{"formula": "monoclinic Mg₂CoWO₆", "sg": "P2₁/c", "xc": "r2SCAN+U", "elastic constant (C46) [GPa]": -2.5}
{"formula": "delafossite YbAgO₂", "xc": "r2SCAN", "elastic constant (C11) [GPa]": 185, "elastic constant (C12) [GPa]": 61.4, "elastic constant (C13) [GPa]": 82.4, "elastic constant (C33) [GPa]": 283, "elastic constant (C44) [GPa]": 8.4, "elastic constant (C14) [GPa]": -0.2}
{"formula": "tetragonal Ti₄Co₄Ge₇", "sg": "I4/mmm", "xc": "r2SCAN", "elastic constant (C11) [GPa]": 323, "elastic constant (C12) [GPa]": 113, "elastic constant (C13) [GPa]": 88.6, "elastic constant (C33) [GPa]": 327, "elastic constant (C44) [GPa]": 93.1, "elastic constant (C66) [GPa]": 106}
{"formula": "monoclinic Rh₃Zn₈", "sg": "C2/m", "xc": "r2SCAN", "elastic constant (C44) [GPa]": 101, "elastic constant (C55) [GPa]": 42.4, "elastic constant (C66) [GPa]": 75.0, "elastic constant (C15) [GPa]": -8.8, "elastic constant (C25) [GPa]": -11.7, "elastic constant (C35) [GPa]": 11.3}